Simulation summary

Calculations on a neutral Hf-on-Pd antisite defect (Hf_Pd) (site 2 of 3) in HfIn₄Pd₅ [P4/mmm, No. 123] (40-site supercell, all Δμ = 0 relative to the elemental phases) with PBEsol yield an E_form of 1.37 eV. Calculations on a neutral Al-on-Zn antisite defect (Al_Zn) (next to 2 Al and 10 Zn) in AlZn₇ [Fm3̄m, No. 225] (Al-rich environment, 32 atoms per supercell) with r2SCAN+D3(BJ) yield an E_form of 0.05 eV. With mBEEF, we obtain for a neutral Al interstitial in Al2AsSb [Pm] (24-atom cell, from the pure elements) an E_form of 3.00 eV. With r2SCAN+D3(BJ)-ATM, we obtain for a neutral Cs vacancy in Cs2ReFBr5 [I4mm] (36-atom cell, from the pure elements) (remark: not the ground state) an E_form of 4.86 eV. With HSE06, we obtain for neutral interstitial Se (Seᵢ) in CuSe₇SiY₃ [P6₃, No. 173] (24-site supercell, all Δμ = 0 relative to the elemental phases) (remark: doubtful: it includes the strain energy of another functional's geometry) an E_form of 2.05 eV. Calculations on a neutral Pt-on-B antisite defect (Pt_B) in BNi₂Pt [Cmcm, No. 63] (24-site supercell, all Δμ = 0 relative to the elemental phases) with r²SCAN yield an E_form of 3.83 eV. With PBEsol, we obtain for a neutral Ge-on-C antisite defect (Ge_C) in CGe₃Lu₅ [P6₃/mcm, No. 193] (36-site supercell, all Δμ = 0 relative to the elemental phases) an E_form of 0.16 eV. Calculations on a neutral Ga monovacancy (V_Ga) (site 5 of 5) in Al₂As₆Ga₅Sb [R3m, No. 160] (42-site supercell, all Δμ = 0 relative to the elemental phases) with r²SCAN yield an E_form of 3.71 eV. With PBEsol, we obtain for a neutral Ge-on-Ir antisite defect (Ge_Ir) in BGe₂Ir₃Sc₃ [P31m, No. 157] (27-site supercell, all Δμ = 0 relative to the elemental phases) an E_form of 1.57 eV. Calculations on a neutral N interstitial in VNi3Se4 [P-43m] (32-atom cell, from the pure elements) with r2SCAN+rVV10 yield an E_form of 0.87 eV. With SevenNet-0 (machine-learned potential), we obtain for a neutral Co-on-Ni antisite defect (Co_Ni) in Co₂NiRh [P4mm, No. 99] (32-site supercell, all Δμ = 0 relative to the elemental phases) an E_form of -0.22 eV. Calculations on a neutral Sc vacancy in ScTiCu4In2 [P4/mmm] (32-atom cell, from the pure elements) with r²SCAN yield an E_form of 2.55 eV. With SevenNet-l3i5 (machine-learned potential), we obtain for a neutral Pt-on-Ni antisite defect (Pt_Ni) (site 4 of 4) in Mn₂Ni₉Pt [Cmmm, No. 65] (24-site supercell, all Δμ = 0 relative to the elemental phases) an E_form of -0.07 eV. Calculations on a neutral F monovacancy (V_F) in F₆GaTl [R3̄, No. 148] (32-site supercell, all Δμ = 0 relative to the elemental phases) with LDA (remark: doubtful: it includes the strain energy of another functional's geometry) yield an E_form of 3.64 eV. Calculations on a neutral Mo-on-Se antisite defect (Mo_Se) (site 1 of 4) in MoS₂Se₂Ta [P3m1, No. 156] (36-site supercell, all Δμ = 0 relative to the elemental phases) with r2SCAN+rVV10 yield an E_form of 4.73 eV. With BEEF-vdW, we obtain for a neutral La-on-Ba antisite defect (La_Ba) in Ag₄BaLa₃ [P4/mmm, No. 123] (32-site supercell, all Δμ = 0 relative to the elemental phases) (remark: doubtful: it includes the strain energy of another functional's geometry) an E_form of -0.29 eV. With PET-OMat-S (machine-learned potential), we obtain for a neutral Ti monovacancy (V_Ti) in MgPd₄Ti₂Zn [R3̄m, No. 166] (32-site supercell, all Δμ = 0 relative to the elemental phases) an E_form of 1.62 eV. Calculations on neutral interstitial Th (Thᵢ) in Ba₂Cu₂Se₅Th [C2/m, No. 12] (30-site supercell, all Δμ = 0 relative to the elemental phases) with r²SCAN yield an E_form of 3.68 eV. With r²SCAN, we obtain for a neutral Ba monovacancy (V_Ba) in Ba₂Bi₄CaPd₃ [P4̄m2, No. 115] (30-site supercell, all Δμ = 0 relative to the elemental phases) an E_form of 3.84 eV. Calculations on a neutral Nb-on-Al antisite (next to 8 Al, 3 Nb and 1 W) in TiNb2WAl12 [Cmm2] (48-atom cell, from the pure elements) with MACE-MPA-0 (machine-learned potential) yield an E_form of 1.81 eV. Calculations on a neutral Sn monovacancy (V_Sn) in B₂O₆RaSn [R3̄, No. 148] (40-site supercell, all Δμ = 0 relative to the elemental phases) with PBEsol (remark: doubtful: the cell's symmetry or starting geometry may have kept it from a lower structure) yield an E_form of 11.66 eV. With PBEsol, we obtain for a neutral Ru monovacancy (V_Ru) (5-fold site) in LaRu₂Sb₂ [P4/nmm, No. 129] (30-site supercell, all Δμ = 0 relative to the elemental phases) an E_form of 0.08 eV. With PET-MAD-S 1.6 (machine-learned potential), we obtain for neutral interstitial Sc (Scᵢ) in SbSc₄Te₃ [I4/mmm, No. 139] (32-site supercell, all Δμ = 0 relative to the elemental phases) an E_form of 3.09 eV. With PET-OMat-S (machine-learned potential), we obtain for a neutral Te monovacancy (V_Te) in Hf₃Se₆Te₂Ti [P2/m, No. 10] (24-site supercell, all Δμ = 0 relative to the elemental phases) (remark: doubtful: it includes the strain energy of another functional's geometry) an E_form of 2.36 eV.